| Formula | Space group | Case | Theory | Remark | Result |
|---|---|---|---|---|---|
| tin carbide | P63/mmc, no. 194 | - | PBE+D3(BJ) | - | heat of formation 1.3 eV per atom |
| RhNiCu | I4mm, no. 107 | - | PET-OMat-S (machine-learned potential) | - | V/N 12 Å³ per atom |
| La2NiZnS6 | R-3, no. 148 | - | PBE | - | mass density 4.927 g/cm³; mean nearest-neighbour distance 2.447 Å; lattice parameter a 6.916 Å; c lattice constant 14.51 Å; avg. NN distance at the S site (2 neighbors) 2.407 Å |
| SbNbSe4 | P-6m2, no. 187 | - | rVV10 | - | bulk elastic modulus 38 GPa |
| TaNb3C2N2 | C2/m, no. 12 | +3% (100) biaxial strain | PBE | - | V/N 11 Å³ per atom |
| Mn3Co3Pt2 | P-4m2, no. 115 | - | PET-OMat-S (machine-learned potential) | without LO-TO splitting | top zone-centre optical mode 244 cm^-1 |
| TlIn3PAs3 | Amm2, no. 38 | - | PET-MAD-S 1.6 (machine-learned potential) | - | bulk elastic modulus 56 GPa |
| Pb6Se5Te | P-6m2 | - | PBEsol | - | calculated smallest direct gap 0.774 eV |